Within ωB97M-V//ωB97X-D3(BJ), the dissociation of Pt(CO)₂(OH₂)⁺ into Pt(CO)₂⁺ and H₂O in the gas phase (remark: not checked against measurements; a structure keeps a stray imaginary mode) is found to have a 0 K dissociation energy of 1.05 eV.
Within ωB97M-V//ωB97X-D3(BJ), the gas-phase dissociation PhNO2⁻ → Ph + NO2⁻ (parent molecule: nitrobenzene) (remark: not checked against measurements) is found to have a 0 K dissociation energy of 1.95 eV.
the gas-phase dissociation PbS2⁺ → PbS + S⁺ was studied in ωB97M-V//ωB97X-D3(BJ) (remark: not checked against measurements), where its 0 K dissociation energy equals 2.74 eV.
the gas-phase dissociation SiH3(NH2)⁺ → SiH2(NH2)⁺ + H was studied in ωB97M-V//ωB97X-D3(BJ) (remark: not checked against measurements), where its 0 K dissociation energy equals 0.96 eV.
the gas-phase dissociation Ru(allyl)(CO)2⁻ → Ru(allyl)(CO)⁻ + CO was studied in ωB97M-V//ωB97X-D3(BJ) (remark: not checked against measurements; a ground state's spin is unsure), where its 0 K dissociation energy equals 2.62 eV.
Within ωB97M-V//ωB97X-D3(BJ), the gas-phase dissociation SnMe3(O2CH)⁺ → SnMe3 + O2CH⁺ (rearranged) (remark: not checked against measurements) is found to have a 0 K dissociation energy of 3.17 eV.
O⁻ formation from gas-phase V(O)H⁻ by neutral loss of VH was studied in ωB97M-V//ωB97X-D3(BJ) (remark: not checked against measurements; unsure, as CCSD(T) disagrees), where its 0 K dissociation energy equals 5.90 eV.
Within ωB97M-V//ωB97X-D3(BJ), the gas-phase dissociation PtO(OH)⁺ → Pt(OH) + O⁺ (remark: not checked against measurements; unsure, as CCSD(T) disagrees; the double hybrid and the other functionals disagree) is found to have a 0 K dissociation energy of 7.94 eV.
ZrClBr₃⁻(g) → ZrBr₃⁻(g) + Cl(g) was studied in ωB97M-V//ωB97X-D3(BJ) (remark: not checked against measurements; a ground state's spin is unsure), where its 0 K dissociation energy equals 5.15 eV.
Within ωB97M-V//ωB97X-D3(BJ), the gas-phase dissociation Zr(MeCp)Me(OMe)⁻ → Zr(MeCp)(OMe) + CH3⁻ (remark: not checked against measurements) is found to have a 0 K dissociation energy of 3.20 eV.
Within ωB97M-V//ωB97X-D3(BJ), ZrF₂Cl₂⁺ → ZrFCl₂⁺ + F (gas phase) (remark: not checked against measurements) is found to have a 0 K dissociation energy of 3.06 eV.
Within ωB97M-V//ωB97X-D3(BJ), the gas-phase dissociation MgH(vinyl)⁻ → Mg(vinyl)⁻ + H (remark: not checked against measurements) is found to have a 0 K dissociation energy of 2.13 eV.
Within ωB97M-V//ωB97X-D3(BJ), the gas-phase dissociation TaHCl4⁻ → TaCl4⁻ + H (remark: not checked against measurements; a ground state's spin is unsure) is found to have a 0 K dissociation energy of 2.77 eV.
the gas-phase dissociation BCl(OEt)⁻ (in loosely held pieces) → B(OEt) + Cl⁻ was studied in ωB97M-V//ωB97X-D3(BJ) (remark: not checked against measurements), where its 0 K dissociation energy equals 0.73 eV.
the gas-phase dissociation FeCpCl(CO)2⁻ → FeCpCl(CO)⁻ + CO was studied in ωB97M-V//ωB97X-D3(BJ) (remark: not checked against measurements; a ground state's spin is unsure), where its 0 K dissociation energy equals 0.46 eV.
Within ωB97M-V//ωB97X-D3(BJ), the gas-phase dissociation CF3CF=CH2⁺ → CF3CFCH⁺ (rearranged) + H (parent molecule: 2,3,3,3-tetrafluoropropene) (remark: not checked against measurements) is found to have a 0 K dissociation energy of 2.02 eV.
the gas-phase dissociation MoO2Cl(NEtMe)⁻ → MoOCl(NEtMe)⁻ + O was studied in ωB97M-V//ωB97X-D3(BJ) (remark: not checked against measurements), where its 0 K dissociation energy equals 6.64 eV.
Within ωB97M-V//ωB97X-D3(BJ), the dissociation of HfCl₂(OH)₂⁺ into HfCl₂(OH)⁺ and OH in the gas phase (remark: not checked against measurements) is found to have a 0 K dissociation energy of 2.40 eV.
Br⁻ formation from gas-phase SnFBr⁻ by neutral loss of SnF was studied in ωB97M-V//ωB97X-D3(BJ) (remark: not checked against measurements), where its 0 K dissociation energy equals 1.58 eV.
Within ωB97M-V//ωB97X-D3(BJ), the gas-phase dissociation Co(CO)2(NO)(CNMe)⁻ → Co(CO)2(CNMe)⁻ + NO (CNMe: methyl isocyanide) (remark: not checked against measurements; the double hybrid and the other functionals disagree; spin-contaminated) is found to have a 0 K dissociation energy of 1.23 eV.
Within ωB97M-V//ωB97X-D3(BJ), the gas-phase dissociation SiH3(OPh)⁺ → SiH2(OPh) + H⁺ (remark: not checked against measurements) is found to have a 0 K dissociation energy of 9.21 eV.
the gas-phase dissociation GeH2(NHMe2)⁻ (in loosely held pieces) → GeH2⁻ + HNMe2 was studied in ωB97M-V//ωB97X-D3(BJ) (remark: not checked against measurements), where its 0 K dissociation energy equals 0.32 eV.
the gas-phase dissociation Ru(allyl)Br⁺ → RuBr + allyl⁺ was studied in ωB97M-V//ωB97X-D3(BJ) (remark: not checked against measurements; unsure, as CCSD(T) disagrees; a ground state's spin is unsure), where its 0 K dissociation energy equals 2.99 eV.
the gas-phase dissociation Ag(PF3)⁻ → Ag + PF3⁻ was studied in ωB97M-V//ωB97X-D3(BJ) (remark: not checked against measurements), where its 0 K dissociation energy equals 1.78 eV.